Simulation summary

tetragonal Ag₂BInS₄ (I4̄) (+2% isotropic strain within the (001) plane) was studied in DFT-r2SCAN, where its wavenumber of the lowest-lying optical phonon at the Brillouin zone centre (negative if imaginary) equals 26.96 1/cm, its mean high-frequency relative permittivity equals 6.786 and its direction-averaged n(0) equals 2.605.
trigonal BrCaO₆Tl (P312) (with the lattice vectors of CaTlO₆I) was studied in r²SCAN+D3(BJ)-ATM (remark: doubtful), where its static k value equals 16.2.
tetragonal Bi₃ClO₄ (P4/mmm) (with the lattice vectors of Bi₃O₄Br) was studied in DFT-r2SCAN, where its calculated smallest direct gap equals 2.033 eV.
Within DFT-PBEsol, monoclinic ordered Sr₀.₅Ca₀.₅SnTe₁.₅S₀.₅ (Pm) is found to have an atomic volume of 31.1 Å³/atom.
W4Si3Ge5 (Imm2) was studied in DFT-PBEsol, where its wavenumber of the lowest-lying optical phonon at the Brillouin zone centre (negative if imaginary) equals 122.3 1/cm.
Within DFT-r2SCAN, La4CS2 (Cmmm) is found to have an electron-phonon mass enhancement parameter λ of 0.316 and an electronic MFP λe (T = 300 K) of 5.318 nm.
CsLi3Cl4 (Cmmm) was studied in MACE-MPA-0 (machine-learned potential), where its formation energy from the elements equals -1.76 eV atom⁻¹.
TaNi (P4/nmm) was studied in MS-B86bl, where its average DOS within approximately ±0.2 eV of the Fermi level equals 0.533 states/eV per atom and its Fermi velocity averaged over the Fermi surface equals 4.414 10⁵ m/s.
trigonal Al₃GaN₃Sb (P3m1) was studied in r²SCAN+rVV10, where its atomic volume equals 14.4 Å³/atom.
Within DFT-HSE06, monoclinic Na₂S₄SnZr (P2/m) is found to have an atomic volume of 22.1 Å³/atom.
Zn5Ag3Al4 (Cm) was studied in DFT-r2SCAN, where its atomic volume equals 15.7 Å³/atom.
monoclinic ordered Cd₀.₇₅Zn₀.₂₅Te (Pm) was studied in DFT-HSE06, where its calculated energy band gap equals 1.63 eV.
Within DFT-r2SCAN, orthorhombic O₅Ta₂ (Cmmm) (+1.6% isotropic strain within the (010) plane) is found to have a mean high-frequency relative permittivity of 4.981 and a direction-averaged n(0) of 2.232. As measured, unstrained O5Ta2 (phase not stated) has an electronic permittivity of 4.84 (refractive index squared) and a refractive index of 2.24 (single crystal, at 514.5 nm).
Within DFT-HSE06, tetragonal GeHgRu₃Si (I4/mmm) is found to have an atomic volume of 14.1 Å³/atom.
tetragonal Al₂LiY₃ (P4/mmm) was studied in DFT-r2SCAN, where its atomic volume equals 24.3 Å³/atom.
Within DFT-PBEsol, orthorhombic ordered Ba₀.₇₅Sr₀.₂₅O₂ (Imm2) is found to have a compression modulus of 48 GPa.